Calculated properties

a single W adatom on Nb(110) by r2SCAN+rVV10 (remark: this method missed its lab check on barriers) → activation energy for adatom hopping along the easiest direction 0.559 eV
adsorbed Pt monomer on Au(111) stretched biaxially by 3% by r2SCAN+rVV10 (remark: not checked against measurements) → activation energy for adatom hopping along the easiest direction 0.227 eV, adatom–surface atom exchange barrier, Eex 0.536 eV
a single Au adatom on Cu(110) by r2SCAN+rVV10 (remark: this method missed its lab check on barriers) → activation energy for adatom hopping along the easiest direction 0.410 eV, hopping barrier in the direction with the second-lowest diffusion barrier 1.158 eV, adatom–surface atom exchange barrier, Eex 0.359 eV
single Cu atom adsorbed on the Pt(111) surface at 1/4 ML N coverage by DFT-PBEsol (remark: not checked against measurements; the added element's arrangement is assumed) → activation energy for adatom hopping along the easiest direction 0.328 eV
single Cr adatom on the Pd(100) surface by RPBE (remark: the same calculation in r2SCAN+rVV10 missed its lab check on barriers; the slab's magnetism may be an artefact) → activation energy for adatom hopping along the easiest direction 0.713 eV, adatom–surface atom exchange barrier, Eex 0.340 eV
single S adatom on the Rh(110) surface by RPBE (remark: the same calculation in r2SCAN+rVV10 missed its lab check on barriers) → activation energy for adatom hopping along the easiest direction 0.356 eV, hopping barrier in the direction with the second-lowest diffusion barrier 0.501 eV
isolated Mn adatom on Mo(110) under 3% biaxial compressive strain by DFT-PBEsol (remark: not checked against measurements) → activation energy for adatom hopping along the easiest direction 0.297 eV
single titanium atom supported on bare α-Al2O3(0001) by rev-vdW-DF2 (remark: the same calculation in r2SCAN+rVV10 missed its lab check on barriers) → activation energy for adatom hopping along the easiest direction 0.974 eV
single Y atom adsorbed on the bare Ta-terminated θ-TaN(0001) surface by rev-vdW-DF2 (remark: the same calculation in r2SCAN+rVV10 missed its lab check on barriers) → activation energy for adatom hopping along the easiest direction 0.103 eV
isolated Mo adatom on 2 ML of pseudomorphic Mo on Ru(0001) by RPBE (remark: not checked against measurements; the adatom is partly embedded, or the surface buckles under it; probably depends on the cell's size; the added element's arrangement is assumed) → activation energy for adatom hopping along the easiest direction 0.348 eV
single Cl adatom on bare CoSi2(111), ending in a Si-Co-Si trilayer by rev-vdW-DF2 (remark: the same calculation in r2SCAN+rVV10 missed its lab check on barriers) → activation energy for adatom hopping along the easiest direction 0.171 eV
Na/GaN(10-10) (single adatom, bare surface) by rev-vdW-DF2 (remark: the same calculation in r2SCAN+rVV10 missed its lab check on barriers) → activation energy for adatom hopping along the easiest direction 0.114 eV, hopping barrier in the direction with the second-lowest diffusion barrier 0.829 eV
single Au adatom on monolayer MoSe2 by rev-vdW-DF2 (remark: the same calculation in r2SCAN+rVV10 missed its lab check on barriers) → activation energy for adatom hopping along the easiest direction 0.057 eV
single In adatom on monolayer WSe2 by rev-vdW-DF2 (remark: the same calculation in r2SCAN+rVV10 missed its lab check on barriers) → activation energy for adatom hopping along the easiest direction 0.086 eV
a single N adatom on monolayer 1T-ZrS2 by HSE06//r2SCAN+rVV10 (remark: the same calculation in r2SCAN+rVV10 missed its lab check on barriers; the adatom is metastable, as it's lower once it enters or rearranges the surface; it may sink or react before it hops; may depend on the cell and k-mesh) → activation energy for adatom hopping along the easiest direction 1.414 eV
single Fe adatom on the Ni(100) surface by r2SCAN+rVV10 (remark: this method missed its lab check on barriers) → activation energy for adatom hopping along the easiest direction 0.728 eV, adatom–surface atom exchange barrier, Eex 1.210 eV
single Ge adatom on monolayer h-BN by rev-vdW-DF2 (remark: the same calculation in r2SCAN+rVV10 missed its lab check on barriers) → activation energy for adatom hopping along the easiest direction 0.320 eV
a single Al adatom on Co(0001) under 3% of biaxial tension by r2SCAN+rVV10 (remark: not checked against measurements) → activation energy for adatom hopping along the easiest direction 0.153 eV
Au/RuAl(110) (single adatom, bare surface) by r2SCAN+rVV10 (remark: this method missed its lab check on barriers; the program warned about an electronic state; the slab's magnetism may be an artefact) → activation energy for adatom hopping along the easiest direction 0.287 eV
a single Mn adatom on Ag(111) under 1.5% of biaxial compression by DFT-PBEsol (remark: not checked against measurements) → activation energy for adatom hopping along the easiest direction 0.050 eV
a single Ti adatom on V(110) by RPBE (remark: the same calculation in r2SCAN+rVV10 missed its lab check on barriers; the slab's magnetism may be an artefact) → activation energy for adatom hopping along the easiest direction 0.077 eV, hopping barrier in the direction with the second-lowest diffusion barrier 0.119 eV
Zr/AlN(10-10) (single adatom, bare surface) by rev-vdW-DF2 (remark: the same calculation in r2SCAN+rVV10 missed its lab check on barriers) → activation energy for adatom hopping along the easiest direction 1.018 eV, hopping barrier in the direction with the second-lowest diffusion barrier 3.131 eV
Au/TaC(100) (single adatom, bare surface) by r2SCAN+rVV10 (remark: this method missed its lab check on barriers) → activation energy for adatom hopping along the easiest direction 0.072 eV
isolated Ag adatom on Ti(0001) under 3% biaxial compressive strain by r2SCAN+rVV10 (remark: not checked against measurements; a barrier under about 0.01 eV isn't resolved; the clean slab's structure differs between functionals) → activation energy for adatom hopping along the easiest direction 0.007 eV